Calculated properties

crystal	symmetry	theory	result
monoclinic CaY3Co	C2/m, #12	r²SCAN	mean Bader charge (Ca) 0.98 e; mean Bader charge (Y) 0.42 e; mean Bader charge (Co) -2.25 e
CaAuAl	P4/nmm	r²SCAN	mean interband ε2 from 800 to 2500 nm 14